{"compound": "ordered Zr0.5Ti0.5SnS4", "system": "two-dimensional structure", "method": "DFT-PBEsol", "remark": "doubtful: it includes the strain energy of another functional's geometry", "ΔE_mix vs. isostructural 2D TiSnS4 and 2D ZrSnS4 [meV/atom]": 3.244}